DFT results

We ran PBEsol on C11b WSi2 and found that its ΔE_f is -0.45 eV/atom. Measurements on it find a formation enthalpy of -22 kcal/mol (C11 tetragonal).

We ran r2SCAN on a (11-20)-oriented surface of AlBN2 in P3m1 (5.7 Å film) and found that its E_vac − E_CBM is 2.41 eV.